At the r²SCAN level, HfWCu$_{4}$ (F-43m, #216) (cell parameters taken from HfWZn$_{4}$) shows a mean NN distance of 2.636 Å and a mean bond length between the Cu site and its 6 nearest neighbours of 2.496 Å.
According to r²SCAN, AuCd5 (P-62m) (on the lattice of AuAg5) has a mean NN distance of 2.879 Å and a mean bond length between the Cd site and its 12 nearest neighbours of 2.907 Å.
According to r²SCAN, AgHg$_{2}$GaSe$_{2}$S$_{2}$ (Cm, #8) (cell parameters taken from AgHg$_{2}$InSe$_{2}$S$_{2}$) has a mean NN distance of 2.482 Å and a mean bond length between the Ga site and its 4 nearest neighbours of 2.429 Å.
According to r²SCAN, face-centered cubic Pt (under uniaxial strain of +3% in the [001] direction, other dimensions fixed) has a mean NN distance of 2.786 Å, a shortest center-to-vertex distance in the Pt coordination polyhedron of 2.786 Å and a distance from platinum to the furthest atom in its first coordination sphere of 2.828 Å.
At the r²SCAN level, Y$_{2}$AlGaW$_{2}$O$_{12}$ (P-3, #147) (cell parameters taken from Sc$_{2}$AlGaW$_{2}$O$_{12}$) shows a mean NN distance of 1.880 Å and a mean bond length between the Y site and its 6 nearest neighbours of 2.306 Å.
At the r²SCAN level, BaGeAs$_{2}$O$_{8}$ (C2/m, #12) (-3% isotropic strain within the (001) plane) (remark: doubtful: two programs disagree under PBEsol) shows a mean NN distance of 1.778 Å.
According to r²SCAN, InGa$_{3}$P$_{2}$Sb$_{2}$ (P3m1, #156) (cell parameters taken from InAl$_{3}$P$_{2}$Sb$_{2}$) has a mean NN distance of 2.519 Å and a mean bond length between the Ga site and its 4 nearest neighbours of 2.572 Å.
At the r²SCAN level, ordered Mg$_{0.2}$Hg$_{0.8}$O (I4/m, #87) (cell parameters taken from MgCd$_{4}$O$_{5}$) shows a mean NN distance of 2.138 Å and a mean bond length between the Hg site and its 6 nearest neighbours of 2.370 Å.
According to r²SCAN, W3TiCN3 (P4mm) (on the lattice of Hf3TiCN3) has a mean NN distance of 2.101 Å and a mean bond length between the W site and its 6 nearest neighbours of 2.276 Å.
At the GGA-PBEsol level, GaAl$_{5}$N$_{5}$P (P3m1, #156) ((0001) biaxial strain, ε$_{∥}$ = +3%, ε$_{⊥}$ = 0) shows a mean NN distance of 1.966 Å, a shortest center-to-vertex distance in the P coordination polyhedron of 2.224 Å and a distance from phosphorus to the furthest atom in its first coordination sphere of 2.428 Å.
At the r²SCAN level, SrCaBi$_{2}$O$_{6}$ (R3, #146) ((10-10) biaxial strain, ε$_{∥}$ = -2.25%, ε$_{⊥}$ = 0) shows a mean NN distance of 2.160 Å, a shortest center-to-vertex distance in the Sr coordination polyhedron of 2.448 Å and a distance from strontium to the furthest atom in its first coordination sphere of 2.755 Å.
According to r²SCAN, In3AlP3Sb (Pmm2) (on the lattice of In3AlAs3Sb) has a mean NN distance of 2.563 Å and a mean bond length between the P site and its 4 nearest neighbours of 2.611 Å.
At the r²SCAN level, ScAlN2 (C2/m) (+2% uniaxial strain along [100], other dimensions held) shows a mean NN distance of 2.105 Å, a shortest center-to-vertex distance in the Sc coordination polyhedron of 2.142 Å and a distance from scandium to the furthest atom in its first coordination sphere of 2.273 Å.
At the r²SCAN level, half-Heusler ZrPtSn (under uniaxial strain of +3% in the [001] direction, other dimensions fixed) shows a mean NN distance of 2.791 Å, a shortest center-to-vertex distance in the Zr coordination polyhedron of 2.791 Å and a distance from zirconium to the furthest atom in its first coordination sphere of 2.791 Å.
According to r²SCAN, Rb$_{2}$CaCd$_{2}$Te$_{4}$ (C2/m, #12) (cell parameters taken from Cs$_{2}$CaCd$_{2}$Te$_{4}$) has a mean NN distance of 3.095 Å and a mean bond length between the Rb site and its 10 nearest neighbours of 4.025 Å.
According to r²SCAN, Ag$_{2}$Ni$_{2}$AsP (P4mm, #99) (cell parameters taken from Rh$_{2}$Ni$_{2}$AsP) has a mean NN distance of 2.294 Å and an average first-shell bond length around the Ag site of 2.726 Å.
According to r²SCAN, V$_{8}$Rh (I4/mmm, #139) (under uniaxial strain of +2.4% in the [001] direction, other dimensions fixed) has a mean NN distance of 2.579 Å, a shortest center-to-vertex distance in the Rh coordination polyhedron of 2.624 Å and a distance from rhodium to the furthest atom in its first coordination sphere of 2.624 Å.
According to GGA-PBEsol, NbCr$_{2}$C$_{2}$N (Amm2, #38) (cell parameters taken from NbW$_{2}$C$_{2}$N) has a mean NN distance of 2.179 Å and a mean bond length between the Cr site and its 6 nearest neighbours of 2.171 Å.
At the r²SCAN level, CrB (Cmcm) (+0.75% shear strain between [001] and [010]) shows a mean NN distance of 1.955 Å, a shortest center-to-vertex distance in the B coordination polyhedron of 1.766 Å and a distance from boron to the furthest atom in its first coordination sphere of 1.774 Å.
At the r²SCAN level, TlGaPAs (R3m, #160) (cell parameters taken from InGaPAs) shows a mean NN distance of 2.440 Å and a mean bond length between the Tl site and its 4 nearest neighbours of 2.581 Å.
According to GGA-PBEsol, Rb3ZnF6 (P-1) (on the lattice of K3ZnF6) has a mean NN distance of 2.137 Å and a mean bond length between the Rb site and its 6 nearest neighbours of 2.706 Å.
At the r²SCAN level, TiNi$_{5}$Sb (P4/mmm, #123) (cell parameters taken from TiPd$_{5}$Sb) shows a mean NN distance of 2.646 Å and an average first-shell bond length around the Ni site of 2.719 Å.
At the r²SCAN level, Hg$_{2}$Be$_{2}$SSe$_{3}$ (P3m1, #156) (cell parameters taken from Cd$_{2}$Be$_{2}$SSe$_{3}$) shows a mean NN distance of 2.315 Å and a mean bond length between the Hg site and its 4 nearest neighbours of 2.575 Å.
According to HSE, In3AlP3As (Pmm2) (on the lattice of Ga3AlP3As) has a mean NN distance of 2.365 Å and a mean bond length between the In site and its 4 nearest neighbours of 2.423 Å.
According to HSE, Pb3Ta2O8 (R-3m) (on the lattice of Ba3Ta2O8) has a mean NN distance of 1.981 Å and an average first-shell bond length around the Pb site of 2.602 Å.
At the r²SCAN level, WRu$_{2}$Ni (I4/mmm, #139) (cell parameters taken from WCo$_{2}$Ni) shows a mean NN distance of 2.514 Å and a mean bond length between the Ru site and its 12 nearest neighbours of 2.528 Å.
At the r²SCAN level, Ba$_{2}$AgAs (Fm-3m, #225) (cell parameters taken from Sr$_{2}$AgAs) shows a mean NN distance of 3.318 Å and a mean bond length between the Ba site and its 8 nearest neighbours of 3.318 Å.
According to GGA-PBEsol, MnPd$_{5}$ (P-62m, #189) (+4.5% shear deformation between [1-100] and [11-20]) (remark: not the ground state) has a mean NN distance of 2.677 Å, a shortest center-to-vertex distance in the Mn coordination polyhedron of 2.673 Å and a distance from manganese to the furthest atom in its first coordination sphere of 2.803 Å.
At the r²SCAN level, CdZnSSe (P-4m2, #115) (cell parameters taken from MgZnSSe) shows a mean NN distance of 2.405 Å and a mean bond length between the Cd site and its 4 nearest neighbours of 2.540 Å.
At the r²SCAN level, VHf$_{2}$NbC$_{4}$ (Cmmm, #65) (cell parameters taken from VTa$_{2}$NbC$_{4}$) shows a mean NN distance of 2.182 Å and a mean bond length between the Hf site and its 6 nearest neighbours of 2.201 Å.
According to r²SCAN, Si (Ia-3) (-3% biaxial strain in the (001) plane, other dimensions held) has a mean NN distance of 2.307 Å, a shortest center-to-vertex distance in the Si coordination polyhedron of 2.307 Å and a distance from silicon to the furthest atom in its first coordination sphere of 2.350 Å.
At the HSE level, Fr$_{2}$Tl$_{2}$I$_{3}$Br (Pm, #6) (under uniaxial strain of +2% in the [001] direction, other dimensions fixed) shows a mean NN distance of 3.628 Å, a shortest center-to-vertex distance in the Tl coordination polyhedron of 3.576 Å and a distance from thallium to the furthest atom in its first coordination sphere of 3.705 Å.